Computed values

formula  symmetry  system  method  remark  result
Ti interstitial in a-Ru80P20  -  initial guess: largest voids, structure relaxed, mean across sites  r2SCAN  a learned potential made the glass  Bader charge of Ti (at rest) 1.46 e; Bader volume of Ti (at rest) 8.9 Å³; magnetic moment of Ti (at rest) 0.0 μB; distance from Ti to its nearest atom (at rest) 2.46 Å
diamond cubic Si  Fd-3m  vacancy of Si next to interstitial Cl, net spin 0 μB at charge +1 and 1 μB at charge 0  DD-r²SCAN  may be a broken-symmetry spin state; such values missed their lab check  emission width at 0 K (electron capture at charge +1) 0.03 eV; emission width at 0 K (hole capture at charge 0) 0.08 eV
t-phase HfO2 (space group P42/nmc) with 12.5 cation% Ce  -  epitaxial constraint: polar phase (001), biaxial strain +2%, orientation of lowest energy for this phase, 1 SQS, Hf28Ce4O64  r²SCAN+rVV10  not checked against measurements; the tetragonal cell is distorted, and is tetragonal only on average  mean optical permittivity 4.80
Si-N bond breaking by OH⁻(aq) in SiCN modeled as a Si(OH)3-NHCH3 cluster  -  with 3 extra explicit water molecules and 1 M etchant, via an associative route  r²SCAN-D4/SMD//B3LYP-D4  this method missed its lab check  Gibbs energy of the reactant complex relative to the separated reactants (25 °C) -12.4 kJ/mol; Gibbs energy of the first transition state relative to the separated reactants (Si-O forms and H transfer, 25 °C) 39.5 kJ/mol; Gibbs energy of the first intermediate relative to the separated reactants (adduct, 25 °C) 22.2 kJ/mol; Gibbs energy of the second transition state relative to the separated reactants (H transfer, 25 °C) 19.8 kJ/mol; Gibbs energy of the second intermediate relative to the separated reactants (adduct, 25 °C) -4.2 kJ/mol; Gibbs energy of the third intermediate relative to the separated reactants (adduct, 25 °C) -19.4 kJ/mol
polar orthorhombic (Pca21) ZrO2 with Al on 3.12% of the cation sites and Ta on 3.12% of the cation sites  -  stress-free, one quasi-random Zr30AlTaO64 cell, uniform polarization reversal through the tetragonal structure  r2SCAN  not checked against measurements  switching barrier 29.2 meV per formula unit; energy of the reversed state relative to the start, with the dopants left in place 0.0 meV per formula unit; spontaneous polarization (half the charge switched along c) 48.5 μC/cm²
loss of one Cl atom from adsorbed SiHCl to the Ir(111) surface, leaving SiH* and Cl*  -  -  r²SCAN+rVV10//rev-vdW-DF2  the same calculation in rev-vdW-DF2 missed its lab check  activation barrier from the adsorbed reactant 0.17 eV
bare Ru(0001) surface  -  reaction Hf(OtBu)4 → C16H35HfO4* + H* (by C-H scission; Hf(OtBu)4 = tetrakis(tert-butoxo)hafnium) at a full inhibitor layer of butanal (bound by butanal → C4H7O* + ½ H2; 3.8 per nm²), less one molecule per cell,, lateral cell area 1.57 nm², under 10 Pa of gas  transition-state theory on optB88-vdW//r²SCAN+rVV10  not checked against measurements; assumes that the H is carried off; with estimated vibrations  log10 of the net rate per site in s⁻¹, ignoring competing reactions (150 °C) -0.9; log10 of the net rate per site in s⁻¹, ignoring competing reactions (250 °C) -1.3; log10 of the net rate per site in s⁻¹, ignoring competing reactions (350 °C) -2.0
bare W(110)  -  (diethylamino)trimethylsilane adsorbed, 1.13 nm² cell  optB88-vdW//r²SCAN+rVV10  not checked against measurements  molecular adsorption energy (negative if bound) -0.96 eV
dissociation of adsorbed cyclo[CH(SiCl2)CHCHCHCH] into adsorbed Cp and SiCl2 on the Si-terminated (112) surface of tetragonal MoSi2  -  -  optB88-vdW//rev-vdW-DF2  the same calculation in rev-vdW-DF2 missed its lab check; the surface itself rearranges  activation barrier from the adsorbed reactant 1.25 eV
Si3Ti5  P6_3/mcm  missing Si atom  r²SCAN + transition-state theory with r²SCAN vibrations  this method missed its lab check on diffusion in compounds; uses lower magnetic states in which it wasn't relaxed  log10 of the defect's own diffusion coefficient in cm²/s at 300 °C (along c) -21.6
one excess Sr atom in methyl-terminated silicate glass (SiCOH) having 2 methyl groups per 3 Si atoms  -  charge state q = +2, arithmetic mean over cells  r²SCAN+rVV10 on r²SCAN geometries  not checked against measurements; the glass is a bond-switching model  barrier to migrate 10 Å from its lowest site 1.72 eV
amorphous hydrogenated silicon nitride (SiN:H) with 20 atomic percent hydrogen (simulation cell Si44N62H26)  -  reaction Si-H + CH3OH → Si-OCH3 + H2 of one molecule with one Si-H bond, at one 1.47 Å bond picked for a low transition state, with the attacked Si bonded to 1 H and 3 N, and the leaving H to 1 Si, before the molecule comes  r²SCAN+rVV10  the glass is a bond-switching model  Bader charge of the attacked Si 2.96 e; Bader charge of the leaving H -0.66 e